| Compound | System | Functional | Remark | Equilibrium charge state (EF at the VBM of bixbyite-phase In₂O₃) [e] | net charge of the most stable defect state when EF coincides with EC of bixbyite In₂O₃ [e] |
|---|---|---|---|---|---|
| an O vacancy with added N near the interface of amorphous Al2O3 on bixbyite In2O3(001) | 1.9 Å into the amorphous Al2O3 from interface 1 | TASK | one site in one model; shallow levels aren't counted | 3 | -1 |